Simulation summary

dysprosium oxide (Dy2O3) [No. 206], titanium interstitial, at the chemical-potential limit giving the lowest formation energy, Δμ(Ti) = 0 eV (elemental reference); r2SCAN with HSE06 band edges (remark: a lower state may be missing; not converged with the cell's size; the guest's 4f shell is frozen; not checked against measurements); formation energy in the -1 charge state with the Fermi level at the valence band maximum 9.63 eV
Al4Sb3As [No. 215], argon interstitial, atomically ordered alloy, growth limit most favourable to defect formation, argon chemical potential of 0 eV measured from the element; r2SCAN+rVV10 with HSE06 band edges (remark: a lower state may be missing; not checked against measurements); formation energy in the +2 charge state with the Fermi level at the valence band maximum 3.59 eV; formation energy in the +1 charge state with the Fermi level at the valence band maximum 3.87 eV; formation energy in the 0 charge state with the Fermi level at the valence band maximum 3.23 eV; defect formation energy E^f for a mid-gap Fermi level 3.23 eV
cubic zinc sulfide, manganese atom occupying a zinc lattice site, best-case growth conditions for incorporation, μ_Mn = -2.27 eV and μ_Zn = -1.85 eV with the elemental standard states as zero; r2SCAN with HSE06 band edges (remark: the defect may not keep this charge in a larger cell; not checked against measurements); formation energy in the +2 charge state with the Fermi level at the valence band maximum 0.23 eV; formation energy in the +1 charge state with the Fermi level at the valence band maximum 0.20 eV
HZO (HfZrO4) [No. 2], platinum interstitial, atomically ordered alloy, growth limit most favourable to defect formation, platinum chemical potential of 0 eV measured from the element; r2SCAN with HSE06 band edges (remark: a lower state may be missing; not checked against measurements); formation energy in the +2 charge state with the Fermi level at the valence band maximum -1.45 eV; formation energy in the +1 charge state with the Fermi level at the valence band maximum 2.32 eV; formation energy in the 0 charge state with the Fermi level at the valence band maximum 5.09 eV; formation energy in the -1 charge state with the Fermi level at the valence band maximum 9.65 eV; formation energy in the -2 charge state with the Fermi level at the valence band maximum 13.46 eV; defect formation energy E^f for a mid-gap Fermi level 3.93 eV
ferroelectric lithium niobate [No. 161], bromine atom occupying an oxygen lattice site, best-case growth conditions for incorporation, μ_Br = -1.47 eV and μ_O = -3.56 eV with the elemental standard states as zero; r2SCAN with HSE06 band edges (remark: not checked against measurements); formation energy in the +4 charge state with the Fermi level at the valence band maximum -5.29 eV; formation energy in the +3 charge state with the Fermi level at the valence band maximum -4.07 eV; formation energy in the +2 charge state with the Fermi level at the valence band maximum -2.34 eV; formation energy in the +1 charge state with the Fermi level at the valence band maximum -1.14 eV; defect formation energy E^f for a mid-gap Fermi level 1.37 eV
CuAu-I GaAlAs2, iodine atom occupying an arsenic lattice site, ordered alloy, at the chemical-potential limit that minimizes the defect formation energy, μ_I = -1.06 eV and μ_As = -0.9 eV referenced to the elements; r2SCAN with HSE06 band edges (remark: not checked against measurements); formation energy in the +2 charge state with the Fermi level at the valence band maximum 0.27 eV; formation energy in the +1 charge state with the Fermi level at the valence band maximum 1.70 eV; formation energy in the 0 charge state with the Fermi level at the valence band maximum 3.07 eV; formation energy in the -1 charge state with the Fermi level at the valence band maximum 5.14 eV; formation energy in the -2 charge state with the Fermi level at the valence band maximum 7.06 eV; defect formation energy E^f for a mid-gap Fermi level 2.12 eV
Aurivillius-phase strontium bismuth tantalate [No. 36], iridium atom occupying a tantalum lattice site, best-case growth conditions for incorporation, μ_Ir = -0.71 eV and μ_Ta = -8.93 eV with the elemental standard states as zero; r2SCAN with HSE06 band edges (remark: not checked against measurements); formation energy in the +4 charge state with the Fermi level at the valence band maximum -2.85 eV; formation energy in the +3 charge state with the Fermi level at the valence band maximum -2.44 eV; formation energy in the +2 charge state with the Fermi level at the valence band maximum -1.79 eV; formation energy in the +1 charge state with the Fermi level at the valence band maximum -0.97 eV; formation energy in the 0 charge state with the Fermi level at the valence band maximum 0.46 eV; formation energy in the -1 charge state with the Fermi level at the valence band maximum 2.60 eV
orthorhombic lead zirconate, gallium atom occupying a zirconium lattice site, best-case growth conditions for incorporation, μ_Ga = -3.57 eV and μ_Zr = -9.04 eV with the elemental standard states as zero; r2SCAN with HSE06 band edges (remark: not checked against measurements); formation energy in the -1 charge state with the Fermi level at the valence band maximum 1.98 eV; defect formation energy E^f for a mid-gap Fermi level 0.05 eV
boron carbide (B4C) [No. 8], phosphorus interstitial, μi = μi(pure element) for every species; hybrid DFT (HSE06) (remark: a lower state may be missing; not checked against measurements); formation energy in the -3 charge state with the Fermi level at the valence band maximum 15.52 eV
Ge4Se3S [No. 2], manganese interstitial, atomically ordered alloy, growth limit most favourable to defect formation, manganese chemical potential of -1.8 eV measured from the element; r2SCAN+rVV10 with HSE06 band edges (remark: a lower state may be missing; not checked against measurements); formation energy in the +2 charge state with the Fermi level at the valence band maximum 1.05 eV; formation energy in the +1 charge state with the Fermi level at the valence band maximum 1.72 eV; formation energy in the 0 charge state with the Fermi level at the valence band maximum 2.64 eV; defect formation energy E^f for a mid-gap Fermi level 2.44 eV
GaAl3P4 [P-43m], interstitial Li, an ordered alloy, in the growth that favours it most, with chemical potentials relative to the elements of -0.9 eV for Li; r2SCAN with HSE06 band edges (remark: a lower state may be missing; not checked against measurements); formation energy in the +1 charge state with the Fermi level at the valence band maximum -0.79 eV; defect formation energy E^f for a mid-gap Fermi level 0.37 eV
stibnite Sb2S3 [Pnma], Ta on Sb's site, on the 4c site with 5 S neighbours at a mean 2.70 Å, in the growth that favours it most, with chemical potentials relative to the elements of -2.56 eV for Ta and 0 eV for Sb; r2SCAN+rVV10 with HSE06 band edges (remark: a lower state may be missing; not checked against measurements); formation energy in the +2 charge state with the Fermi level at the valence band maximum -1.02 eV; formation energy in the +1 charge state with the Fermi level at the valence band maximum 0.35 eV; formation energy in the 0 charge state with the Fermi level at the valence band maximum 1.79 eV; formation energy in the -1 charge state with the Fermi level at the valence band maximum 3.19 eV; formation energy in the -2 charge state with the Fermi level at the valence band maximum 4.87 eV; defect formation energy E^f for a mid-gap Fermi level 0.81 eV
GaAlSb2 [No. 115], chlorine interstitial, atomically ordered alloy, growth limit most favourable to defect formation, chlorine chemical potential of -2.31 eV measured from the element; r2SCAN+rVV10 with HSE06 band edges (remark: a lower state may be missing; not checked against measurements); formation energy in the +1 charge state with the Fermi level at the valence band maximum 2.32 eV; formation energy in the 0 charge state with the Fermi level at the valence band maximum 3.06 eV; formation energy in the -1 charge state with the Fermi level at the valence band maximum 3.23 eV; defect formation energy E^f for a mid-gap Fermi level 2.69 eV
GeAsSe [No. 52], oxygen interstitial, at the chemical-potential limit giving the lowest formation energy, Δμ(O) = -2.69 eV (elemental reference); r2SCAN+rVV10 with HSE06 band edges (remark: a lower state may be missing; not checked against measurements); formation energy in the +1 charge state with the Fermi level at the valence band maximum 1.38 eV; formation energy in the 0 charge state with the Fermi level at the valence band maximum 1.58 eV; defect formation energy E^f for a mid-gap Fermi level 1.58 eV
MgZnSe2 [P-4m2], interstitial H, an ordered alloy, in the growth that favours it most, with chemical potentials relative to the elements of -0.71 eV for H; r2SCAN+rVV10 with HSE06 band edges (remark: a lower state may be missing; not checked against measurements); formation energy in the +1 charge state with the Fermi level at the valence band maximum 0.41 eV; formation energy in the -1 charge state with the Fermi level at the valence band maximum 3.93 eV; defect formation energy E^f for a mid-gap Fermi level 1.89 eV